{"formula": "melt-quenched amorphous InGaZnO4 (quench rate 3 K/ps)", "case": "O atom (bonded to 1 In, 1 Ga and 2 Zn; 3.71 Å from the defect) at an O vacancy holding one H (charge -1; as H on metal; the missing O was bonded to 1 In, 1 Ga and 2 Zn; nearest metals Zn at 1.6 Å, Zn at 1.9 Å, Ga at 2.2 Å, In at 2.6 Å and Ga at 3.0 Å)", "xc": "DFT (r2SCAN)", "remark": "such values missed their lab check; a learned potential made the glass; metals trap two of the electrons, and in HSE06 such forms are almost never as stable as charge +1", "quadrupole coupling C_Q of ¹⁷O [MHz]": -3.96, "field-gradient asymmetry η": 0.51}